Computed values

According to mTASK, MgMoN2 [P63/mmc] has a median optical transition energy of 5.431 eV.